First-principles data

Formula	System	Theory	Remark	Quadrupole coupling eQVzz/h of ⁹¹Zr [MHz]	Net spin on the atom (in its Voronoi cell) [electrons]
m-zirconium(IV) oxide	Al_Zr-Y_Zr complex, charge -1, spin 1/2, about C1 symmetry, nucleus: Zr with 7 O at 2.03 to 2.33 Å, 3.72 Å from the atom with the most spin	DD-PBE0 on HSE06 geometries	this charge is never the stable one	-28.5	0.000